Simulation summary

MACE-MPA-0 (machine-learned potential) run on ZrTiN2O [No. 12] (remark: doubtful: the cell and its end members may not have kept one structure) finished: alloy formation enthalpy from the C2/m parent compounds Ti2N2O and Zr2N2O = -25.90 meV/atom
r2SCAN+rVV10 run on Zr3TiN4O2 [Cm] (remark: doubtful: the cell and its end members may not have kept one structure) finished: alloy formation enthalpy from the C2/m parent compounds Ti2N2O and Zr2N2O = -6.047 meV/atom
MACE-MPA-0 (machine-learned potential) run on ZrTi3N4O2 [No. 8] (remark: doubtful: the cell and its end members may not have kept one structure) finished: alloy formation enthalpy from the C2/m parent compounds Ti2N2O and Zr2N2O = 4.636 meV/atom